Simulation summary

HexSH adsorbed on Mo(110), with half a layer of O in threefold hollows (2×1), 0.89 intact molecules per nm² | vdW-DF2 (remark: at best metastable, as a reacted form is lower in r2SCAN+rVV10) | shortest adsorbate–surface S–Mo distance 2.75 Å
PhSH adsorbed on bare β-Mo2N(001), 0.69 intact molecules per nm² | r²SCAN+rVV10 (remark: the surface is metastable, as it has a lower form; at best metastable, as a reacted form is lower in r2SCAN+rVV10) | shortest adsorbate–surface S–Mo distance 2.64 Å | shortest adsorbate–surface C–Mo distance 2.19 Å | largest change in C-C bond length on adsorption 0.106 Å | largest change in S–H bond distance upon adsorption 0.042 Å | largest change in S–C bond distance upon adsorption 0.040 Å